Computed values

Within DD-r2SCAN, a nearest-neighbor F_O–Ge_Al pair in corundum (alumina) (charge-state-specific ground-state geometry) (remark: the pair may not be bound; not checked against measurements) is found to have a relaxation volume (charge +2, Fermi level at the valence band top) of 4.0 Å³, a relaxation volume (charge +2, Fermi level at the conduction band bottom) of 20.1 Å³, a slope of the formation energy with tensile biaxial strain in the (001) plane (charge +2, Fermi level at the valence band top) of 59 meV/%, a slope of the formation energy with tensile strain under uniaxial stress along [100] (charge +2, Fermi level at the valence band top, minimum over orientations) of -14 meV/% and a slope of the formation energy with tensile strain under uniaxial stress along [100] (charge +2, Fermi level at the valence band top, maximum over orientations) of 44 meV/%. Within DD-r2SCAN, technetium replacing gallium in gallium phosphide (energetically preferred configuration in each charge state) (remark: not checked against measurements) is found to have a relaxation volume (charge 0) of -2.2 Å³, a slope of the formation energy with tensile biaxial strain in the (001) plane (charge 0) of 15 meV/% and a slope of the formation energy with tensile strain under uniaxial stress along [110] (charge 0) of 7 meV/%. The point defect Se_P in zinc-blende indium phosphide in F4̄3m (charge-state-specific ground-state geometry) was studied in r2SCAN, where its relaxation volume (charge +1, Fermi level at the valence band top) equals 8.8 Å³, its relaxation volume (charge +1, Fermi level at the conduction band bottom) equals 22.5 Å³, its slope of the formation energy with tensile biaxial strain in the (001) plane (charge +1, Fermi level at the valence band top) equals -34 meV/% and its slope of the formation energy with tensile strain under uniaxial stress along [110] (charge +1, Fermi level at the valence band top) equals -17 meV/%. A nearest-neighbor Zr_La–Oᵢ pair in hexagonal lanthanum oxide (charge-state-specific ground-state geometry) was studied in DD-r2SCAN (remark: not checked against measurements), where its relaxation volume (charge +2, Fermi level at the valence band top) equals 6.0 Å³ and its relaxation volume (charge +2, Fermi level at the conduction band bottom) equals 7.0 Å³. Within r2SCAN, Cl trapped at a vacancy of Mo in molybdenum phosphide in P6̄m2 (Cl with 2 Mo and 6 P neighbors) (remark: rough, from a coarse k-mesh) is found to have a relaxation volume of 10.1 Å³. A nearest-neighbor Zn_In–Zn_In pair in bixbyite indium oxide in Ia3̄ (charge-state-specific ground-state geometry) was studied in r2SCAN (remark: not checked against measurements), where its relaxation volume (charge 0) equals -7.0 Å³, its slope of the formation energy with tensile biaxial strain in the (001) plane (charge 0, minimum over orientations) equals 29 meV/%, its slope of the formation energy with tensile biaxial strain in the (001) plane (charge 0, maximum over orientations) equals 164 meV/%, its slope of the formation energy with tensile strain under uniaxial stress along [110] (charge 0, minimum over orientations) equals -8 meV/% and its slope of the formation energy with tensile strain under uniaxial stress along [110] (charge 0, maximum over orientations) equals 90 meV/%. Within DD-r2SCAN, a nearest-neighbor Zn_Si–Coᵢ pair in diamond cubic silicon (charge-state-specific ground-state geometry) (remark: the spin is unsure) is found to have a relaxation volume (charge +1, Fermi level at the valence band top) of 4.6 Å³, a relaxation volume (charge +1, Fermi level at the conduction band bottom) of 1.8 Å³, a slope of the formation energy with tensile biaxial strain in the (001) plane (charge +1, Fermi level at the valence band top) of -36 meV/%, a slope of the formation energy with tensile strain under uniaxial stress along [110] (charge +1, Fermi level at the valence band top, minimum over orientations) of -52 meV/% and a slope of the formation energy with tensile strain under uniaxial stress along [110] (charge +1, Fermi level at the valence band top, maximum over orientations) of 19 meV/%. Within HSE06, Zr on Sc's site next to interstitial H in cubic Sc2O3 in Ia-3 (in its lowest form at each charge) (remark: the pair may not be bound; not checked against measurements) is found to have a relaxation volume (charge +2, Fermi level at the valence band top) of 5.0 Å³, a relaxation volume (charge +2, Fermi level at the conduction band bottom) of 7.6 Å³, a slope of the formation energy with tensile biaxial strain in the (001) plane (charge +2, Fermi level at the valence band top, minimum over orientations) of -87 meV/%, a slope of the formation energy with tensile biaxial strain in the (001) plane (charge +2, Fermi level at the valence band top, maximum over orientations) of -23 meV/%, a slope of the formation energy with tensile strain under uniaxial stress along [110] (charge +2, Fermi level at the valence band top, minimum over orientations) of -42 meV/% and a slope of the formation energy with tensile strain under uniaxial stress along [110] (charge +2, Fermi level at the valence band top, maximum over orientations) of 4 meV/%.